formula, symmetry, system, method, surface energy γ [J/m²]
AgZnPO4, P21/c, "(10-2) surface, ending in O over ZnO", DFT (r2SCAN), 0.51